Calculated properties

Compound, System, Method, Remark, Result
SiH/NiSi2(111) adlayer system with Si termination, supercell area of 1.15 nm², rev-vdW-DF2, not checked against measurements; the surface itself rearranges; at best metastable in rev-vdW-DF2, "average formation energy per adsorbed species at 12.2 per square nanometre, relative to SiH4 and H2 in the gas phase 0.03 eV"
an adlayer of N(CH3)2 on Si-terminated NbSi2(10-12), 1.53 nm² cell, r2SCAN+rVV10//rev-vdW-DF2, "not checked against measurements; the surface itself rearranges; a forced packing, past saturation", "integral formation energy per adsorbate at 6.5 nm⁻² coverage, vs. CH4(g), NH3(g) and H2(g) 1.91 eV; integral formation energy per adsorbate at 7.2 nm⁻² coverage, vs. CH4(g), NH3(g) and H2(g) 2.36 eV"
CN-covered Ni(111), supercell area of 0.85 nm², RPBE//rev-vdW-DF2, not checked against measurements; the surface itself rearranges; at best metastable in rev-vdW-DF2, "integral formation energy per adsorbate at 10.6 nm⁻² coverage, vs. CH4(g), NH3(g) and H2(g) 3.53 eV"
an adlayer of IrCp on Si-terminated IrSi(011) (axes b < a < c), 1.57 nm² cell, rev-vdW-DF2, "not checked against measurements; a forced packing, past saturation", "average formation energy per adsorbate at a coverage of 5.1 nm⁻², relative to bulk Ir and gas-phase CH4 and H2 6.08 eV"
"CH3O adlayer/TiSi(210) (Si-terminated, b < c < a)", supercell area of 0.97 nm², optB88-vdW//rev-vdW-DF2, "not checked against measurements; the surface itself rearranges; at best metastable in rev-vdW-DF2; may be far too high, as forms that rebuild the surface were set aside", "integral formation energy per adsorbate at 14.4 nm⁻² coverage, vs. CH4(g), H2O(g) and H2(g) 1.06 eV"
an adlayer of (CH3)3CN on Mo(321), 1.67 nm² cell, RPBE//rev-vdW-DF2, not checked against measurements, "integral formation energy per adsorbate at 0.6 nm⁻² coverage, vs. CH4(g), NH3(g) and H2(g) 2.58 eV; integral formation energy per adsorbate at 1.2 nm⁻² coverage, vs. CH4(g), NH3(g) and H2(g) 2.61 eV; integral formation energy per adsorbate at 1.8 nm⁻² coverage, vs. CH4(g), NH3(g) and H2(g) 2.66 eV; integral formation energy per adsorbate at 2.4 nm⁻² coverage, vs. CH4(g), NH3(g) and H2(g) 2.70 eV; integral formation energy per adsorbate at 3.0 nm⁻² coverage, vs. CH4(g), NH3(g) and H2(g) 2.92 eV; integral formation energy per adsorbate at 3.6 nm⁻² coverage, vs. CH4(g), NH3(g) and H2(g) 3.11 eV"
adlayer of CoCp on Al/Co-terminated CoAl(110), supercell area of 1.6 nm², RPBE//rev-vdW-DF2, "not checked against measurements; a forced packing, past saturation; may include the slab's own magnetism; the program warned about an electronic state", "average formation energy per adsorbate at a coverage of 5.0 nm⁻², relative to bulk Co and gas-phase CH4 and H2 7.63 eV"
OH/CoSi2(111) adlayer system with Si termination, supercell area of 1.12 nm², r2SCAN+rVV10//rev-vdW-DF2, not checked against measurements; the surface itself rearranges; lies above a mixture of thinner and denser layers in rev-vdW-DF2, "average formation energy per adsorbed species at 11.7 per square nanometre, relative to H2O and H2 in the gas phase -1.15 eV"